Simulation summary

one-shot HSE06 on r²SCAN+rVV10 orbitals and geometries run on unsupported 6-cation-layer (010) slab cleaved from ferroelectric o-HfO₂ (Pca21), P ∥ c, 1 NH₃(ads) per face, 26 Å² cell (remark: not checked against measurements; sensitive to the arrangement of H; the k-mesh can miss a band edge) finished: mean of the top- and bottom-surface EAs = 0.67 eV
r²SCAN+rVV10 run on amorphous Si2N2O with 1.7 NH2, 3.4 OH and 3.4 NH per nm², after replacing 3.4 OH per nm² by Br, cell area 1.18 nm² (remark: one patch of a glass that a learned potential made; the starting surface has a lower form) finished: mean QTAIM (Bader) atomic charge of added Br bonded to 1 Si = -0.74 e, r(Br-Si), average bond length for added Br atoms bonded to 1 Si = 2.227 angstrom
rev-vdW-DF2//r²SCAN+rVV10 run on initially bare Ge(100), with buckled dimers (p(2×2)), after adsorbing 6.3 S per nm², reaction H2S(g) → S(surface) + H2(g), 1.28 nm² cell (remark: r2SCAN+rVV10 missed its lab check on metals; a rebuilt layer, which a real surface needn't reach) finished: average reaction energy from zero to this coverage = -0.95 eV
LAK on r²SCAN geometries run on amorphous indium gallium zinc oxide with an atomic ratio of In:Ga:Zn = 2:1:3, O atom (bonded to 1 In and 3 Zn; 3.12 Å from the defect) at an O vacancy (charge +2; the missing O was bonded to 3 In and 1 Zn; nearest metals In at 2.3 Å, In at 2.3 Å, In at 2.4 Å, Zn at 2.8 Å and Zn at 3.3 Å) (remark: such values missed their lab check; a learned potential made the glass) finished: C_Q (e²qQ/h) of ¹⁷O = -1.80 MHz
DFT-PBEsol run on Q³ α-cristobalite SiO₂(101) surface (4.9 SiOH nm⁻²), band of the torsion of OH bonded to Si (one mode per cell) at the reacting site before the step O-Hf(C5H5)2Cl* + H2O → O-Hf(C5H5)2(OH)* + HCl (earlier: HfCp2Cl2 binds at O-H and loses Cl as HCl), simulation cell of 1.6 nm² (remark: not checked against measurements; less sure, as it couples to atoms that were held; rough, from few k-points) finished: IR intensity per cell summed over both in-plane directions = 91 km/mol
RPBE on rescaled rev-vdW-DF2 geometries run on layer of atomic O on the N-terminated ε-TaN(10-11) surface, 4.8 O/nm² (remark: the same calculation in rev-vdW-DF2 missed its lab check on pure metals) finished: integral adsorption energy per O atom relative to gaseous H₂O − H₂, negative if exothermic = -1.59 eV
detailed balance with unit sticking on optB88-vdW//rev-vdW-DF2 run on Ru(CO)5 adsorbed on Ru(0001) (remark: the same calculation in rev-vdW-DF2 missed its lab check on binding energies; a ligand is bound by another atom than usual; some starts fell apart, so it may be short-lived) finished: log10(k_des/s⁻¹) at 200 °C = -26.4, log10(k_des/s⁻¹) at 300 °C = -18.4, log10(k_des/s⁻¹) at 400 °C = -12.8
DD-PBE0 on HSE06 geometries run on 3C-SiC, native Si interstitial, 3C polytype, charge +2, spin 1, about C3v symmetry, nucleus: C with 5 Si at 1.83 to 2.01 Å, 1.83 Å from the atom with the most spin, mean of 3 alike (remark: the ground state is unsure; the cell is far too small for this state) finished: isotropic ¹³C hyperfine coupling constant = 26.3 MHz, axial component b of the carbon-13 hyperfine tensor (A∥ = a + 2b) = 0.10 MHz, Voronoi spin population of the atom = 0.017 electrons
r²SCAN+rVV10 run on initially bare Si(111)-(2×2) adatom–rest-atom surface after adsorption of 2.0 HBr per nm², cell area 1.53 nm² (remark: a rebuilt layer, which a real surface needn't reach) finished: mean Bader charge before modification of surface Si bonded to 1 Br of the added atoms = 0.13 e, mean Bader charge of surface Si bonded to 1 added Br, after modification = 0.69 e, mean d(Si–Si) of intact back bonds, pre-modification, surface Si receiving 1 added Br = 2.458 angstrom, average backbond length to Si after the modification for surface Si bound to 1 of the added Br (intact backbonds only) = 2.474 angstrom
B3LYP-D4/C-PCM run on wet-etch step in which aqueous F⁻ with NH₄⁺ cleaves the Si-Si bond of SiF₃-SiH₃ (cluster model of Si), reactants plus 3 explicit H2O, preformed etchant complex conc. 1 M, associative mechanism (remark: this method missed its lab check) finished: free energy difference at 25 °C between the two points that fix the ωB97M-V barrier (upper minus lower) = 101.3 kJ/mol
r²SCAN on HSE06 geometries run on α-Al₂O₃, Zr substituting for Al complexed with Cl substituting for O, charge +1, spin 1/2, about C1 symmetry, nucleus: O with 3 Al at 1.83 to 1.95 Å and 1 Zr at 2.09 Å, 2.09 Å from the atom with the most spin finished: ¹⁷O quadrupole coupling constant = -2.53 MHz, Voronoi spin population of the atom = 0.059 electrons
DFT-r2SCAN run on an NbOI2-type monolayer of TaOCl2, in a form with no polar shift, on the polar form's lattice (remark: not checked against measurements; it has no polar well) finished: total energy minus that of the polar form = 0.0 meV per 8-atom cell
DFT-r2SCAN run on Hf_Zn-H complex near the a-Al₂O₃/a-InGaZn₄O₇ interface, within non-crystalline InGaZn₄O₇, 2.3 Å from interface no. 1 (remark: one site in one model; one charge is only metastable; not checked against measurements) finished: (+2/+1) charge transition level above the VBM of amorphous InGaZn₄O₇ = -1.00 eV
DFT-PBEsol run on ruthenium substituting for cobalt at the Σ5 (310)[001] symmetric tilt grain boundary in fluorite CoSi₂, 1 solute atom per 0.89 nm² (remark: not checked against measurements; the fracture surfaces are metastable) finished: Δ(2γ_int) per solute atom in the Rice-Wang model, solute in the as-cleaved position (negative = embrittling) = 0.16 eV
HSE06 on r²SCAN+rVV10 geometries run on (Zn, Ge) co-doped layered hexagonal GaN with 25% Zn and 25% Ge on the cation sites, layers held flat, relaxed lattice parameters and positions (zero stress), one Ga₂₄Zn₁₂Ge₁₂N₄₈ SQS, no configurational averaging (remark: not checked against measurements) finished: energy above the wurtzite phase = 461.4 meV per formula unit
r²SCAN-D4//ωB97X-D3(BJ) run on gas-phase dissociative electron attachment e⁻ + ZrCl3(hfac) → ZrCl2(hfac) + Cl⁻, hfac: hexafluoroacetylacetonato (remark: not checked against measurements) finished: thermodynamic threshold energy at 0 K = 0.01 eV
PBEsol on rescaled r²SCAN geometries run on Re [P63/mmc], free-standing 0.67 nm thick (0001) film, 3 atomic layers, 300 K, current along [11-20] (remark: not checked against measurements) finished: ballistic conductance per unit width for a Fermi level shift of -0.2 eV = 14.3 G₀/nm, ballistic conductance per unit width for a Fermi level shift of -0.1 eV = 15.2 G₀/nm, ballistic conductance per unit width for a Fermi level shift of +0.1 eV = 14.5 G₀/nm, ballistic conductance per unit width for a Fermi level shift of +0.2 eV = 13.2 G₀/nm
DFT-r2SCAN run on cubic OsAl [Pm-3m], Ga diffusion via vacancies, substitutional on the Al site, paired with V_Al (remark: not checked against measurements; in the lowest pair an atom of Os has filled the Al vacancy and left its own site empty) finished: Eb(solute–vacancy), with Eb > 0 for attraction = 0.21 eV
r²SCAN+rVV10 run on bare GaN(10-10), Si atom (in C2H7Si; bonded to H and 2 C, and to N of the surface) of reacted SiHMe3 (split into C2H7Si (on N) and CH3 (on Ga)), coverage 1.01 per nm² (remark: other products may be lower) finished: Si–H bond length = 1.58 angstrom, min. Si-C bond distance = 1.85 angstrom, longest Si-C bond distance = 1.86 angstrom, length of the Si-N bond to the substrate = 1.74 angstrom, vertical position with respect to the top non-H surface atom prior to adsorption = 1.7 angstrom
RPBE run on three-coordinated Si bonded to one Ge, one O and one Si near the interface of HfO₂/SiO₂ on Si₀.₅Ge₀.₅(001) biaxially strained to Si, 0.4 Å into the Si0.5Ge0.5 from interface 4, the lower (001) face of Si0.5Ge0.5 against SiO2, total charge 0, reaction: among the atoms of Si• + HF, a step that breaks Hf-F and forms Si-F (remark: one path at one site in one model; the reactants have a lower arrangement; not checked against measurements) finished: EIS relative to neutral DB + HF(g) = -1.41 eV
RPBE-D3//r²SCAN+rVV10 run on SiMe3F adsorbed on bare monoclinic ZrO2(-111), molecular adsorbate, areal density 0.75 nm⁻² (remark: not checked against measurements; at best metastable, as a reacted form is lower in r2SCAN+rVV10) finished: ΔE_ads (negative means binding) = -0.80 eV
r²SCAN + one-dimensional multiphonon theory with HSE06 coupling run on beta-Si₃N₄ [P6₃/m], N vacancy complexed with C substituting for N, N sites: CN = 3 to Si, d_avg = 1.74 Å, and CN = 3 to Si, d_avg = 1.74 Å, M = 1 μB (q = -1), 0 μB (q = -2), metastable at q = -1 (remark: the pair isn't bound at some charges; depends on where the coupling is taken; such values missed their lab check badly, and real capture can be far faster) finished: direct NMP electron capture cross section, 300 K, charge state -1 = 1.7e-20 cm²
collision-limit rate theory on r²SCAN-D4//ωB97X-D3(BJ) run on the gas-phase protolysis In(NH2)F2 + NH3 → In(NH2)2F + HF (remark: the same calculation in ωB97M-V missed its lab check on rates; no saddle was found, and the real rate may be far lower; the pair may be trapped as a complex) finished: upper bound on log10 k_HPL at 100 °C (k in cm³/molecule/s) = -16.2, upper bound on log10 k_HPL at 200 °C (k in cm³/molecule/s) = -14.7, upper bound on log10 k_HPL at 300 °C (k in cm³/molecule/s) = -13.7, upper bound on log10 k_HPL at 400 °C (k in cm³/molecule/s) = -13.0
harmonic transition-state theory on rev-vdW-DF2 run on reaction NiCp(NO)* → Ni(Cp)* + NO* on Ni-terminated δ-Ni2Si(100) (axes b < a < c) (remark: this method missed its lab check on barriers; an adsorbate's ring lies on the surface, and has nearly left its metal) finished: 200 °C forward rate constant, log10(k/s⁻¹) = 7.7, 300 °C forward rate constant, log10(k/s⁻¹) = 8.8, 400 °C forward rate constant, log10(k/s⁻¹) = 9.5